DFT results

Task: estimate the HSE result for threefold vacancy beside Sc in HfO2 at Δμ(O) = −2.6 eV (remark: Fermi level 2 eV below the conduction edge).
Answer: formation energy 2.55 eV